the reaction CH3OH* → CH2OH* + H* on Ru(0001)
functional: RPBE//rev-vdW-DF2
activation barrier from the adsorbed reactant: 0.88 eV
energy of the transition state relative to the gas-phase reactant: 0.76 eV